| compound | symmetry | case | method | remark | result | observed |
|---|---|---|---|---|---|---|
| AgCu2Sn | Pm, no. 6 | under uniaxial strain of +2.4% in the [001] direction | DFT-PBE | - | V/N 16.4 Å³/atom | - |
| Ta2WC3 | P-3m1, no. 164 | - | DFT (LDA) | - | DOS at E_F 0.401 states/eV per atom | - |
| Hf2VCN2 | I4mm | - | DFT-PBEsol | not the ground state | average nearest-neighbor distance 2.129 Å; lattice parameter along the a axis 3.133 Å; unit cell dimension c 13.22 Å; average of the 6 shortest interatomic distances from the V site 2.193 Å | - |
| SrMn4Cu4As4 | I4/m | - | DFT-PBE | - | heat of formation -0.21 eV atom⁻¹ | - |
| Na2TaNbO6 | P4/mmm, no. 123 | P = 12 GPa | WC | doubtful: it includes the strain energy of another functional's geometry | H − H(Pmm2) 1.43 meV/atom | - |
| Cd3Cu4O7 | Imm2, no. 44 | - | DFT-PBEsol | - | net magnetic moment μ 0.02 μ_B/atom | - |
| 1T-germanium diselenide | - | constrained to the SnSe2 lattice | rev-vdW-DF2 | - | lowest ω_opt(Γ) (< 0 if imaginary) 101.7 cm⁻¹ | - |
| HfSe2 | I41/amd | - | DFT-PBE | - | volumetric mass density 6.898 g/cm3; average nearest-neighbor distance 2.652 Å; lattice parameter along the a axis 5.306 Å; unit cell dimension c 11.51 Å; average of the 3 shortest interatomic distances from the Se site 2.659 Å | HfSe2 (P-3m1): density 7.46 g/cm³ |